First-principles data

At the B3LYP-D4/C-PCM with no outer waters level, [VO(C6H4O2)(H2O)3] in water (distorted octahedral, doublet, ligand bound by 2 phenolic O; ligand, in any protonation state: catecholate) shows a computed V–O(phenol) bond length of 1.926 Å, a d(V–O_oxo) of 1.608 Å, a shortest vanadium–water bond length of 2.111 Å and a longest V–water bond distance of 2.403 Å.